{"compound": "tetragonal (P42/nmc) ZrO2 with Gd on 12.5% of the cation sites and compensating vacancies on 3.12% of the O sites", "system": "clamped to the polar phase's (111) plane at 0% biaxial strain, in its own lowest orientation, one quasi-random Zr28Gd4O62 cell", "method": "r2SCAN meta-GGA", "remark": "the same calculation in r2SCAN+rVV10 missed its lab check; a more distorted form of the stress-free polar phase is lower; the tetragonal cell is distorted, and is tetragonal only on average", "ΔE vs. polar Pca21 film [meV per formula unit]": -41.9}
{"compound": "antipolar orthorhombic (Pbca) ZrO2 with In on 6.25% of the cation sites and compensating vacancies on 1.56% of the O sites", "system": "clamped to the polar phase's (001) plane at 0% biaxial strain, in its own lowest orientation, one quasi-random Zr30In2O63 cell", "method": "GGA-PBEsol", "remark": "not checked against measurements", "ΔE vs. polar Pca21 film [meV per formula unit]": -7.5}
{"compound": "calcium-doped HfO2, antipolar orthorhombic phase (Pbca), 6.25% of cation sites doped, 3.12% of oxygen sites vacant as compensation", "system": "coherent with the (111) plane of the polar phase at 0% biaxial strain, in its own most stable orientation, one SQS supercell (Hf30Ca2O62)", "method": "r2SCAN meta-GGA", "remark": "not checked against measurements", "ΔE vs. polar Pca21 film [meV per formula unit]": -16.6}
{"compound": "t-HfO2:Gd (P42/nmc) with 12.5% Gd on the cation sublattice and 3.12% charge-compensating V_O on the O sublattice", "system": "coherent with the (111) plane of the polar phase at -2% biaxial strain, in its own most stable orientation, one SQS supercell (Hf28Gd4O62)", "method": "r2SCAN meta-GGA", "remark": "the same calculation in r2SCAN+rVV10 missed its lab check; the tetragonal cell is distorted, and is tetragonal only on average", "ΔE vs. polar Pca21 film [meV per formula unit]": -21.3}
{"compound": "tetragonal P42/nmc phase of HfO2 with 3.12% of the O sublattice left vacant without charge compensation", "system": "in-plane lattice fixed to that of the (001)-oriented polar phase under -2% biaxial strain, own lowest-energy orientation, Hf32O62 supercell", "method": "r2SCAN+rVV10", "remark": "this method missed its lab check", "ΔE vs. polar Pca21 film [meV per formula unit]": 66.4}
{"compound": "t-HfO2:La (P42/nmc) with 6.25% La on the cation sublattice and 1.56% charge-compensating V_O on the O sublattice", "system": "coherent with the (111) plane of the polar phase at -1% biaxial strain, in its own most stable orientation, one SQS supercell (Hf30La2O63)", "method": "DFT-LDA", "remark": "the same calculation in r2SCAN+rVV10 missed its lab check; the tetragonal cell is distorted, and is tetragonal only on average", "ΔE vs. polar Pca21 film [meV per formula unit]": 16.7}
{"compound": "vacancy-compensated Ga-doped Pca2₁ Hf0.5Zr0.5O2, Ga on 12.5% of cation sites and vacancies on 3.12% of O sites", "system": "coherent with the (001) plane of the polar phase at 0% biaxial strain, in its own most stable orientation, one SQS supercell (Hf14Zr14Ga4O62)", "method": "r2SCAN+rVV10", "remark": "not checked against measurements", "ΔE vs. polar Pca21 film [meV per formula unit]": 0.0}
{"compound": "t-ZrO2:Sc (P42/nmc) with 12.5% Sc on the cation sublattice and 3.12% charge-compensating V_O on the O sublattice", "system": "coherent with the (001) plane of the polar phase at -2% biaxial strain, in its own most stable orientation, one SQS supercell (Zr28Sc4O62)", "method": "r2SCAN+rVV10", "remark": "this method missed its lab check; the polar phase is strongly distorted", "ΔE vs. polar Pca21 film [meV per formula unit]": -28.4}
{"compound": "yttrium-doped HfO2, monoclinic P21/c polymorph, 12.5% cation-site substitution, 3.12% of O sites vacant as compensation", "system": "coherent with the (001) plane of the polar phase at -2% biaxial strain, in its own most stable orientation, one SQS supercell (Hf28Y4O62)", "method": "DFT-LDA", "remark": "not checked against measurements", "ΔE vs. polar Pca21 film [meV per formula unit]": -3.3}
{"compound": "antipolar orthorhombic (Pbca) HfO2 with Gd on 6.25% of the cation sites and compensating vacancies on 1.56% of the O sites", "system": "clamped to the polar phase's (001) plane at -2% biaxial strain, in its own lowest orientation, one quasi-random Hf30Gd2O63 cell", "method": "DFT-LDA", "remark": "not checked against measurements", "ΔE vs. polar Pca21 film [meV per formula unit]": -39.3}
{"compound": "scandium-doped HfO2, monoclinic P21/c polymorph, 6.25% cation-site substitution, 1.56% of O sites vacant as compensation", "system": "coherent with the (111) plane of the polar phase at -2% biaxial strain, in its own most stable orientation, one SQS supercell (Hf30Sc2O63)", "method": "r2SCAN+rVV10", "remark": "not checked against measurements; the monoclinic phase is strongly distorted", "ΔE vs. polar Pca21 film [meV per formula unit]": 8.1}
{"compound": "magnesium-doped Hf0.5Zr0.5O2, antipolar orthorhombic phase (Pbca), 3.12% of cation sites doped, 1.56% of oxygen sites vacant as compensation", "system": "coherent with the (001) plane of the polar phase at +3% biaxial strain, in its own most stable orientation, one SQS supercell (Zr16Hf15MgO63)", "method": "HSE06 on r2SCAN+rVV10 geometries", "remark": "not checked against measurements", "ΔE vs. polar Pca21 film [meV per formula unit]": -13.3}